DFT results

| Crystal | Space group | Case | Method | Remark | Result |
|---|---|---|---|---|---|
| 4H-SiC | - | Ni on the Si site, 4H polytype, hexagonal (h) Si site, charge -1, 3 unpaired electrons, no free-carrier scattering, 1e20 defects/cm³ | HSE06 (partly with r2SCAN force constants) + T-matrix and Boltzmann transport | the same calculation in r2SCAN missed its lab check on dopants that give free carriers; the defect's scattering is probably a little low; leaves out scattering by the defect's spin or reorientation; from a small supercell, whose images affect the defect strongly | defect contribution to the mean phonon scattering rate at 2 THz 0.16 ns⁻¹; defect contribution to the mean phonon scattering rate at 3 THz 1.1 ns⁻¹; defect contribution to the mean phonon scattering rate at 4 THz 6.1 ns⁻¹; defect contribution to the mean phonon scattering rate at 6 THz 260 ns⁻¹; defect contribution to the mean phonon scattering rate at 8 THz 91 ns⁻¹; defect contribution to the mean phonon scattering rate at 12 THz 81 ns⁻¹ |
| bare Ru(0001) | - | reaction [C4H7O2]* + Ru(EtCp)2 → EtCp* + [C4H7O2]Ru(EtCp)* (Ru(EtCp)2 = bis(ethylcyclopentadienyl)ruthenium) at a full inhibitor layer of butanoic acid (bound by nPrCOOH → C4H7O2* + ½ H2; 6.3 per nm²), less one molecule per cell,, 1.57 nm² cell, gas at 10 Pa | transition-state theory on rev-vdW-DF2//r2SCAN+rVV10 | not checked against measurements; from a constrained structure, not a true saddle; with estimated vibrations | log10 of the rate constant from the adsorbed state in s⁻¹ at 250 °C -59.8 |
| monoclinic HfO2, space group P21/c, doped with zinc (9.38% of cation sites) and containing 4.69% compensating oxygen vacancies | - | stress-free, one quasi-random Hf29Zn3O61 cell | GGA-PBEsol | not checked against measurements | relative energy (polar Pca2_1 phase = 0) -44.2 meV per formula unit |
| Ir(111) slab, initially bare, with S surface coverage of 11.8 atoms per square nanometre | - | 0.76 nm² cell | r2SCAN+rVV10 | a rebuilt layer, which a real surface needn't reach; this method missed its lab check on level shifts | work function (WF) 4.97 eV; shift in work function (ΔΦ) caused by the surface modification -0.68 eV |
| gas-phase reaction Y(NiPr2)3 → Y(NiPr2)2 + NiPr2 | - | - | a collision-limit estimate on r2SCAN-D4//PBE0-D3(BJ) | not checked against measurements | upper-bound log10 k(p→∞) at 200 °C, with k in s⁻¹ -17.1; upper-bound log10 k(p→∞) at 300 °C, with k in s⁻¹ -10.5; upper-bound log10 k(p→∞) at 400 °C, with k in s⁻¹ -5.8 |
| unsupported (101) slab of rutile SnO2 (space group P42/mnm) containing 6 cation layers | - | at -2% biaxial strain, bare | r2SCAN+rVV10 | not checked against measurements | average nearest-neighbour bond length in cation plane 1 counted inwards from the surface (mean of upper and lower faces) 2.032 Å; average nearest-neighbour bond length in cation plane 2 counted inwards from the surface (mean of upper and lower faces) 2.046 Å; average nearest-neighbour bond length in cation plane 3 counted inwards from the surface (mean of upper and lower faces) 2.048 Å |
| amorphous indium gallium zinc oxide with an atomic ratio of In:Ga:Zn = 4:2:3 | - | Ga atom (neighbours O at 1.80, 1.83 and 1.94 Å; H at 1.58 Å; nearest metal Zn at 2.93 Å; 1.58 Å from the defect) at an O vacancy holding two H (charge +2; as one H on metal and a hydroxyl; the missing O was bonded to 1 In, 1 Ga and 2 Zn; nearest metals Ga at 1.8 Å, Zn at 2.1 Å, In at 2.5 Å, Zn at 2.9 Å and Zn at 3.5 Å) | HSE06 ΔSCF on r2SCAN geometries | not checked against measurements; a learned potential made the glass; without the cell's charged background, about 0.2 eV higher per unit of positive charge | ΔBE(Ga 2p) relative to the Ga mean in the defect-free film 0.43 eV |
| gaseous Ta(NtBu)(NEt2) | - | name: (tert-butylimido)(diethylamido)tantalum | binary-encounter-Bethe (BEB) theory on Hartree-Fock orbitals with an ωB97M-V threshold | not checked against measurements; Hartree-Fock's electronic state may differ from DFT's | total EI cross section (8 eV) 0.631 Å²; total EI cross section (10 eV) 1.48 Å²; total EI cross section (12 eV) 2.82 Å²; total EI cross section (15 eV) 5.48 Å²; total EI cross section (20 eV) 11.9 Å²; total EI cross section (30 eV) 21.2 Å² |
| bare Cu(111) slab | - | reaction SiH3(NiPr2) → C6H16NSi* + H* (by C-H scission; SiH3(NiPr2) = (diisopropylamino)silane) at a full inhibitor layer of butanethiol (bound by BuSH → C4H9S* + ½ H2; 6.1 per nm²), 1.48 nm² cell, gas at 10 Pa | transition-state theory on r2SCAN+rVV10 | not checked against measurements; a surface atom is drawn up, over an unknown barrier; from a constrained structure, not a true saddle; with estimated vibrations | log10 of the forward prefactor in s⁻¹ at 250 °C, with the adsorbed state as the initial state 12.4; log10 of the rate constant from the adsorbed state in s⁻¹ at 250 °C -37.8 |
| the gas-phase dissociative electron attachment e⁻ + Mo(CF3)F5 → MoF5 + CF3⁻ | - | - | PBE0-D3(BJ)//ωB97X-D3(BJ) | not checked against measurements | E_th (thermochemical, 0 K) -0.70 eV |
| Pt5ZnAs | P4/mmm, #123 | r2SCAN structure | HSE06 + Boltzmann transport with a constant mean free path | not checked against measurements | three-axis average of the transverse orbital MR at a field-mean free path product of 100 T nm 1.4 %; three-axis average of the transverse orbital MR at a field-mean free path product of 1000 T nm 35 %; relative resistivity change from orbital motion in a longitudinal magnetic field, averaged over three axes at Bℓ = 100 T nm 0.51 %; relative resistivity change from orbital motion in a longitudinal magnetic field, averaged over three axes at Bℓ = 1000 T nm 13 % |
| a-In-Ga-Zn-O (In:Ga:Zn = 2:1:3) containing an H_i defect | - | - | DD-PBE0 | a learned potential made the glass; not checked against measurements | std. dev. over samples of the (+1/-1) CTL (lowest-energy site per charge state, hydride sites only at charge -1) 0.11 eV |
| gas-phase dissociative ionization e⁻ + AlH2(NEt2) → AlH2 + NEt2⁺ (rearranged) + 2 e⁻ | - | - | PBE0-D3(BJ)//ωB97X-D3(BJ) | not checked against measurements | E_th (thermochemical, 0 K) 8.95 eV |
| surface dissociation step CH3CH(CH3)NC(CH2)NCH(CH3)CH3* + * → CH3CH(CH3)NC(CH2)NC(CH3)CH3* + H* on Ni/Si-terminated NiSi(111) | - | - | rev-vdW-DF2 | not checked against measurements | Δ_rE for separately adsorbed species -0.10 eV |
| polar orthorhombic (Pca21) ZrO2 with Al on 18.8% of the cation sites and compensating vacancies on 4.69% of the O sites | - | stress-free, one quasi-random Zr26Al6O61 cell | GGA-PBEsol | not checked against measurements; the polar phase is strongly distorted | bulk modulus K (VRH) 172 GPa; shear modulus (Voigt–Reuss–Hill average) 70 GPa |
| the reaction MoI3* → MoI2* + I* on Mo/Si-terminated tetragonal MoSi2(110) | - | - | harmonic transition-state theory on RPBE//rev-vdW-DF2 | the saddle has no imaginary mode on a rigid slab | log10 of the rate constant of the forward reaction in s⁻¹ at 200 °C 6.3; log10 of the rate constant of the forward reaction in s⁻¹ at 300 °C 7.4; log10 of the rate constant of the forward reaction in s⁻¹ at 400 °C 8.1; base-10 logarithm of the per-site reverse rate constant in s⁻¹ at 300 °C and unit coverages 9.1 |
| amorphous Si36O75H6 cell representing SiO2 with one OH per six silicon atoms | - | reaction Si-O + NH3 → Si-NH2 + H-O of one molecule with one Si-O bond, lowest found in a search over such bonds | rev-vdW-DF2 on r2SCAN+rVV10 geometries | the same calculation in r2SCAN+rVV10 missed its lab check on reaction energies; the glass is a bond-switching model | reaction energy relative to the gas-phase molecule and the pristine glass (negative = exothermic) -0.35 eV |
| the second transition state in the aqueous cleavage of the Ga-P bond of Ga(OH)2(H2O)-PH2 (a cluster model of GaP) by water | - | 1 further explicit water, in pure water, hydrolysis; at this point: Ga-O forms and Ga-P breaks | ωB97M-V/SMD//B3LYP-D4 | - | Wiberg index of the scissile Ga–P bond to the leaving group 0.39; intrinsic atomic orbital (IAO) charge on the Ga center 1.23 e; leaving-phosphorus IAO charge 0.21 e; Wiberg bond index of the forming Ga–O bond 0.34 |
| bare RuAl(110) | - | C atom (bonded to H and 2 C, and to Ru of the surface; one of 2 alike) of intact adsorbed pyrrole, coverage 1.00 per nm² | r2SCAN ΔSCF on r2SCAN+rVV10 geometries | its lab check passed, but had no case like this | C 1s XPS peak position on a Fermi-referenced binding-energy scale calibrated with one measured line 284.10 eV |
| H-covered Si(001)-2×1 | - | reaction GaCH3(g) + H* → GaH(CH3)* (insertion in a surface bond) at a surface Ge atom next to Si, 2.36 nm² cell | HSE06-D3(BJ)//r2SCAN+rVV10 with a ωB97M-V cluster correction | not checked against measurements | energy barrier relative to the adsorbed reactants 1.20 eV; transition state energy E_TS referenced to the non-interacting reactants 0.72 eV; reverse activation barrier E_a,r 1.96 eV |
| gas-phase reaction Si(OH)(OtBu)3 + HF → SiF(OH)(OtBu)2 + tBuOH | - | - | transition-state theory on ωB97M-V//PBE0-D3(BJ) | not checked against measurements; the barrier from the reactants' complex may be much higher | log10 of the pseudo-first-order rate coefficient (s⁻¹) at 200 °C under 100 Pa of the co-reactant -4.1; log10 of the pseudo-first-order rate coefficient (s⁻¹) at 300 °C under 100 Pa of the co-reactant -3.1; log10 of the pseudo-first-order rate coefficient (s⁻¹) at 400 °C under 100 Pa of the co-reactant -2.4 |
| oxygen vacancy with 2 incorporated hydrogen atoms near the interface of amorphous Al2O3 on amorphous InGa3Zn2O8 | - | 0.7 Å into the amorphous Al2O3 from interface 1 | TASK | one site in one model; the passivant doesn't stay bonded at the defect; includes a wider rearrangement of the stack; an unsure charge correction; the same calculation in HSE06 missed its lab check | defect level (+4/0) above E_V of a-InGa3Zn2O8 2.17 eV |
| H2O adsorbed on W(110), with half a layer of O in threefold hollows (2×1) | - | coverage 0.88 per nm², intact | vdW-DF2 | not checked against measurements | electronic adsorption energy ΔE_ads, exothermic negative -0.49 eV |
| gas-phase dissociative ionization e⁻ + InCl(NMe2)2 → In(NMe2)2⁺ + Cl + 2 e⁻ | - | - | r2SCAN-D4//ωB97X-D3(BJ) | not checked against measurements; a ground state's spin is unsure | E_th (thermochemical, 0 K) 10.37 eV |